compound & symmetry & system & theory & remark & result \\
\hline
Sr-substituted rutile TiO2 (8-f.u. supercell, 2 Sr_Ti, 2 oxygen vacancies) & - & lowest arrangement found, stress-free, space group P1 & DD-PBE0 on r²SCAN+rVV10 geometries & not checked against measurements; the rutile cell is probably only metastable; the rutile cell is partly reconstructed; functionals give different forms of the rutile cell & theoretical bandgap 5.05 eV \\
amorphous SiO2 surface with an OH density of 4.1 nm⁻² & - & reaction O-H* + MoOF4 → O-MoOF3* + HF at a full inhibitor layer of acetic acid (bound by AcOH + OH* → C2H3O2* + H2O; 3.4 per nm²), less one molecule per cell,, 1.45 nm² cell, gas at 10 Pa & transition-state theory on HSE06-D3(BJ)//r²SCAN+rVV10 & not checked against measurements; one patch of a glass that a learned potential made; the slab has a lower form; with estimated vibrations & log10 of the forward rate constant from the adsorbed state (s⁻¹) at 400 °C 5.3 \\
substitutional defect Mo_Te in an unsupported 2H-MoTe2 sheet one monolayer thick & - & - & hybrid DFT (HSE06) & - & thermodynamically stable charge state with the Fermi level at mid-gap 0.00 e; q_max (stable charge states) 1 e; lowest stable charge state -1 e \\
Mo(110) with 5.4×10¹⁴ cm⁻² Cl adsorbed on the terrace & - & etch step *MoOCl + *Cl → MoOCl2(g) (the Mo is an adatom, and takes Cl from the terrace), 1.12 nm² cell & r²SCAN+rVV10 & - & Bader charge of the reacting Cl atom at the transition state -0.63 e \\
splitting of chemisorbed CH2C(CH)O into adsorbed CH2CCH and an oxygen adatom on Si-terminated NiSi2(111) & - & - & rev-vdW-DF2 & - & breaking C-O bond distance at the TS 1.84 Å; ν_imag of the transition state (magnitude, slab frozen) 412 cm^-1; net charge on the adsorbate at the saddle point (Bader partitioning) -2.58 e; zero-point energy correction to the forward activation energy -0.11 eV \\
gaseous TaOCl⁻ & - & doublet, anion of: chlorooxotantalum & ωB97M-V//ωB97X-D3(BJ) & - & ΔE_el(doublet → quartet) 0.43 eV \\
gas-phase reaction InH2(NMe2) → InH(NMe2) + H & - & - & ωB97M-V//PBE0-D3(BJ) & not checked against measurements & bond dissociation enthalpy, ΔH_298 306.9 kJ/mol; free energy change ΔG for the reaction at 298 K, 1 bar 270 kJ/mol; free energy change ΔG for the reaction at 500 K, 1 bar 245 kJ/mol; free energy change ΔG for the reaction at 700 K, 1 bar 219 kJ/mol \\
amorphous HfO2 (6.7 F nm⁻²) & - & ligand transfer F* + Ga(NMe2)3 → NMe2* + GaF(NMe2)2, which hands NMe2 to a top Hf atom (originally bonded to 5 F and 1 O), 1.19 nm² cell & r²SCAN+rVV10 & this method missed its lab check on barriers; a higher saddle may lie on the way; a lower path may exist; one patch of a glass that a learned potential made; the surface is metastable, as it has a lower form & activation energy from the adsorbed state 1.87 eV; transition-state energy relative to the separated reactants -0.64 eV; E_TS − E_products(ads) 0.46 eV \\
cyclo[CH2CH2CH2CH2CH] on Al-terminated θ-CuAl2(001) & - & - & rev-vdW-DF2 & this method missed its lab check & E_form using CH4 gas and H2 gas as references 3.42 eV \\
Si(100)-(2×1), with one H on each dimer atom & - & one impact of a neutral 50 eV Ar atom, incident along the normal, on a line that passes 1.92 Å from Si 1.2 Å below the top and 0.14 Å from Si 2.5 Å below the top, slab at 0 K & r²SCAN molecular dynamics & the slab is thin for this impact; one trajectory, not a mean & largest depth attained by Ar along the inward normal from the uppermost host atom (negative above it) 3.74 Å \\
Si dangling bond with two Si and one O back bonds near the interface of Si(001) with a HfO2/SiO2 stack & - & 0.6 Å into the Si from interface 1, the upper (001) face of Si against SiO2, total charge 0, reaction: Si-H + HCl → Si-Cl + H2 & RPBE & one path at one site in one model; the products have a lower arrangement; not checked against measurements & reverse activation energy 1.77 eV; ΔE_rxn 1.02 eV \\
Ir_Zr substitutional defect in amorphous Ru50Zr50 & - & mean over sites & RPBE on r²SCAN geometries & not checked against measurements; a learned potential made the glass; only 1 site gave a value & E_f of the substitutional defect relative to bulk Ir and bulk Zr 1.14 eV \\
amorphous In-Zn oxide (In:Zn = 5:1) & - & O atom (bonded to 3 In; 3.97 Å from the defect) at interstitial H (charge -1; as a hydroxyl; nearest metals In at 2.4 Å, In at 2.7 Å, In at 2.7 Å, In at 2.7 Å and In at 2.8 Å) & DFT (r2SCAN) & such values missed their lab check; a learned potential made the glass; it may ionize in a larger cell; metals trap two of the electrons, and in HSE06 such forms are almost never as stable as charge +1 & ¹⁷O quadrupole coupling constant (C_Q) 5.45 MHz; asymmetry parameter of the nuclear quadrupole interaction 0.65 \\
gaseous Sb(NH2)3 & - & name: triamidoantimony & ωB97M-V without VV10//ωB97X-D3(BJ) & - & μ_tot 0.87 D \\
transition state in the aqueous oxidation of the Si-Ge bond of SiH(GeH3)2-GeH3 (a cluster model of SiGe) by H2O2 & - & 3 further explicit waters, etchant at 1 mol/L, one-step oxidation; at this point: Si-O forms, Ge-O forms, Si-Ge breaks, O-O breaks and 3 H transfers & ωB97M-V/SMD//B3LYP-D4 & - & WBI of the Si–Ge bond to the leaving group 0.68; IAO partial charge of the central Si 0.53 e; q_IAO(leaving Ge) 0.19 e; bond order (Wiberg) of the nascent Si–O bond 0.49 \\
nitrogen substituting for oxygen in amorphous indium gallium zinc oxide (In:Ga:Zn = 1:3:2) & - & at an O site originally bonded to Ga at 1.79 Å, Zn at 1.94 Å, Zn at 2.10 Å, In at 2.41 Å & DD-PBE0 & a learned potential made the glass; not checked against measurements, and a related check on crystals missed; one site in one model & reaction energy E_r for occupying the vacant O site from ½N2 (charge state going from 0 to -1, electron chemical potential at the CBM, negative if downhill) 0.54 eV; reaction energy E_r for occupying the vacant O site from ½N2 (charge state going from +2 to -1, electron chemical potential at the CBM, negative if downhill) -2.04 eV \\
clean W(110) & - & reaction HfI4 → HfI4* (between the inhibitors) at a full inhibitor layer of bis(dimethylamino)dimethylsilane (bound by SiMe2(NMe2)2 → SiC4H12N* + C2H6N*; 1.3 per nm²), 1.48 nm² cell & rev-vdW-DF2//r²SCAN+rVV10 & not checked against measurements; the inhibitors move aside, over an unknown barrier; the top may be a constrained point on the way into the layer & transition-state energy relative to the separated reactants 0.75 eV; activation barrier from the adsorbed state 1.25 eV \\
splitting of chemisorbed SiBrI2 into adsorbed SiBrI and an iodine adatom on Si-terminated NbSi2(10-12) & - & - & harmonic transition-state theory on r²SCAN+rVV10//rev-vdW-DF2 & the same calculation in rev-vdW-DF2 missed its lab check on barriers & log10 of the rate constant of the forward reaction in s⁻¹ at 200 °C 11.8; log10 of the rate constant of the forward reaction in s⁻¹ at 300 °C 11.9; log10 of the rate constant of the forward reaction in s⁻¹ at 400 °C 12.0; log10 of the reverse rate constant in s⁻¹ at 300 °C, per site at unit coverages 6.2 \\
amorphous Al2O3 surface with an OH density of 7.2 nm⁻² & - & reaction acetone → acetone* (bound by its C and its O), 1.11 nm² cell, gas at 10 Pa & transition-state theory on r²SCAN+rVV10 & this method missed its lab check on sticking probabilities; a lower path may exist; includes a surface proton's move; one patch of a glass that a learned potential made; the product can fall back, so it assumes a further step that takes 1 s; the slab has a lower form & log10 of the net rate per site in s⁻¹ at 150 °C, ignoring competing reactions -6.8; log10 of the net rate per site in s⁻¹ at 250 °C, ignoring competing reactions -8.4; log10 of the net rate per site in s⁻¹ at 350 °C, ignoring competing reactions -9.5; log10 of the net rate per site in s⁻¹ at 450 °C, ignoring competing reactions -10.3 \\
SrRh2As2 & I4/mmm & r2SCAN structure & r²SCAN + SOC + Boltzmann transport with a constant mean free path & the same calculation in r2SCAN missed its lab check; the mean Hall coefficient's sign depends on the scattering that is assumed & ordinary R_H at 295 K (H ∥ a, low-field limit, negative if electron-like) 0.662 ×10⁻¹⁰ m³/C; ordinary weak-field Hall coefficient at 295 K with the field along the c axis (negative for electron-like carriers) -1.66 ×10⁻¹⁰ m³/C; ordinary Hall effect (OHE) coefficient averaged over orientations at 295 K (weak field, negative for electrons) -0.111 ×10⁻¹⁰ m³/C \\
gas-phase dissociative electron attachment e⁻ + CMe → C + CH3⁻ & - & - & B2GP-PLYP-D3(BJ)//ωB97X-D3(BJ) & not checked against measurements & thermochemical onset at 0 K 3.65 eV \\
antipolar orthorhombic (Pbca) HfO2 with Gd on 12.5% of the cation sites and Ta on 12.5% of the cation sites & - & stress-free, one quasi-random Hf24Gd4Ta4O64 cell & HSE06 on r²SCAN+rVV10 geometries & not checked against measurements; 4f levels left out & shift of the highest occupied level from its position in the polar Pca2_1 phase, using anion alignment 0.01 eV; conduction band edge relative to that of the polar Pca21 phase, with levels aligned at the anions -0.18 eV \\
the gas-phase dissociation Ir(PF3)⁻ → Ir⁻ + PF3 & - & - & ωB97M-V//ωB97X-D3(BJ) & not checked against measurements; unsure, as CCSD(T) disagrees; includes a large, rough spin-orbit shift; a ground state's spin is unsure & energy change on dissociation at 0 K 1.95 eV \\
monoclinic HfZrO4 (hafnium zirconium oxide) & Pc & La incorporated on the Zr sublattice (La_{Zr}), polar orthorhombic phase, Hf and Zr in alternate (001) planes, charge 0, spin 1/2, about C1 symmetry, nucleus: O with 1 O at 2.08 Å, 2 Hf at 2.19 to 2.34 Å and 2 Zr at 2.21 to 2.27 Å, 2.08 Å from the atom with the most spin & r²SCAN on HSE06 geometries & a lower, rearranged state exists; in a test radical the isotropic part was over 25% off the all-electron value & ¹⁷O isotropic hyperfine coupling constant -87.4 MHz; anisotropic ¹⁷O hyperfine coupling constant b (A∥ = a + 2b) -62.5 MHz \\
h-BN & P6_3/mmc & Mo incorporated on the B sublattice (Mo_{B}) & DD-RSH-CAM & - & highest thermodynamically stable charge state 2 e; minimum stable charge state -2 e \\
4H-SiC(0001) with a full monolayer of hydrogen atop the surface silicon atoms & - & O atom (in HO2; bonded to O, and to Si of the surface; accepting an H bond from O) of reacted O3 (split into OH (with H from the slab, on Si) and HO2 (with H from the slab, on Si)), coverage 1.02 per nm² & r²SCAN on r²SCAN+rVV10 geometries & other products may be lower & atoms-in-molecules (AIM) charge on O in the ground state -0.84 e \\
gaseous WO2(OH) & - & name: hydroxodioxotungsten & ωB97X-D3(BJ) & - & net Hirshfeld charge on the W atom 0.82 e; Hirshfeld charge q per single-atom O ligand on the central W -0.35 e; OH group charge (Hirshfeld) -0.11 e; W Hirshfeld spin population 0.98; Hirshfeld spin population per terminal O on the central W 0; Hirshfeld fragment spin population ρ_spin of the hydroxo ligand 0.01 \\
K adatom on suspended graphene with a 5-7 tilt grain boundary (misorientation angle 21.8°) & - & - & rev-vdW-DF2 on r²SCAN+rVV10 geometries & the same calculation in r2SCAN+rVV10 missed its lab check & adsorption energy at the most stable site, relative to the isolated atom (positive = bound) 1.68 eV; transition-state energy for penetration relative to the free atom 11.47 eV; energy at the most stable site relative to an adatom on the pristine sheet -0.43 eV; E_TS for penetration vs. adatom on the pristine sheet 12.72 eV \\
CF3C(O)CCOH/Ir(211) adsorption system & - & - & rev-vdW-DF2 & this method missed its lab check & ΔE_ads (negative for stable adsorption) -4.36 eV; formation energy ΔE_f with respect to gaseous H2O, CH4, HF and H2 5.85 eV \\
HfO2/SiO2 on Si0.75Ge0.25(001) strained to Si & - & Si atom (bonded to 2 Si at 2.39 to 2.45 Å and 1 Ge at 2.46 Å; 0.0 Å from the defect's centre; 0.1 Å into the Si0.75Ge0.25 from the Si0.75Ge0.25/SiO2 interface at the channel's upper face) at a Si dangling bond (backed by two Si and one Ge) (charge -1; 0.1 Å into the Si0.75Ge0.25 from the Si0.75Ge0.25/SiO2 interface at the channel's upper face) in a stack & hybrid DFT (HSE06) & one small model of the interface; the alloy is an ordered stand-in & Si IAO charge (ground state) -0.27 e \\
electron-impact dissociative attachment of SiH2BrI gas forming SiH2Br and I⁻ & - & - & ωB97M-V//ωB97X-D3(BJ) & not checked against measurements & thermochemical onset at 0 K 0.17 eV \\
product complex of the gas-phase ligand exchange Ti(N(CH3)2)4 + AlH3 → TiH(N(CH3)2)3 + AlH2(N(CH3)2) & - & singlet & r²SCAN-D4//ωB97X-D3(BJ) & not checked against measurements & enthalpy at 298 K with respect to the infinitely separated reactants -144.3 kJ/mol \\